DFT results

PdAl$_4$Si (110) surface in No. 141, film thickness 6.3 Å / DFT-HSE06 / work function: 4.52 eV
ScHfIr2, (100) film, about 9 Å thick ({110} on the underlying cubic axes), with Cu for the outermost Ir / DFT-PBEsol / work function: 3.59 eV
MgMnCu$_2$S$_4$ (100) surface in No. 121, film thickness 10.6 Å / DFT-r2SCAN / work function: 5.38 eV
Sc5SbSe5, (100) film, about 12 Å thick (on the ordered crystal's own axes), with Al for the outermost Sc / DFT-r2SCAN / work function: 5.39 eV
La$_3$RhIn$_3$Sn$_2$ (10$\bar{1}$0) surface in No. 189, film thickness 13.3 Å / DFT-r2SCAN / work function: 3.14 eV
Ta$_3$Pd (100) surface in No. 65, film thickness 8.6 Å / DFT (LDA) / work function: 4.29 eV
Bi$_3$AsSe$_2$ (010) surface in No. 15, film thickness 6.9 Å / DFT-r2SCAN / work function: 4.22 eV
NbS2 in R3m, sheet, 2 layers / HISS / work function: 5.54 eV
layered perovskite Sr2RuO4 in I4/mmm, (001) surface, 6.3 Å film / DFT-HSE06 / work function: 2.96 eV
SrAgIn (10$\bar{1}$0) surface in No. 189, film thickness 20.2 Å / vdW-DF-cx / work function: 1.85 eV
Ti4GeSi in P4/mcc, (101) surface, 3.9 Å film / DFT-r2SCAN / work function: 3.80 eV
Ag$_2$Cu$_3$Al, slab cut parallel to the (001) plane, thickness: approx. 13 Å, indexing: ordered cell, substitution: Co for outermost Ag / PBEsol+SOC / work function: 4.84 eV